{"compound": "C4H6ClN3O5", "space_group": "Pca21", "method": "r2SCAN+rVV10", "first-neighbor distance r(H–N) [Å]": 1.01, "first-neighbor distance r(C–H) [Å]": 1.08, "first-neighbor distance r(C–O) [Å]": 1.22, "first-neighbor distance r(C–N) [Å]": 1.31, "first-neighbor distance r(O–Cl) [Å]": 1.44}